{"compound": "tetragonal Zn2Au4MnTi", "space_group": "P4/mmm", "method": "DFT-PBEsol", "formation energy [eV/atom]": -0.23}
{"compound": "monoclinic Pb2Sr3Ba3SbGe3", "space_group": "C2", "system": "+1% biaxial strain parallel to (010)", "method": "DFT-r2SCAN", "longest distance from Ge to its first shell of neighbours [Å]": 2.917, "strain normal to the (010) plane [%]": -0.619}
{"compound": "trigonal Al4In2As5Sb", "space_group": "P3m1", "method": "DFT-PBEsol", "volume [Å³/atom]": 25.6}
{"compound": "monoclinic ZrPtSe3Te", "space_group": "Pm", "system": "-1.5% [001] uniaxial strain", "method": "rev-vdW-DF2", "density of states within about 0.2 eV of the Fermi level [states/eV per atom]": 0.210, "energy relative to the unstrained cell [meV/atom]": 1.309, "uniaxial stress, positive in tension [GPa]": -1.159}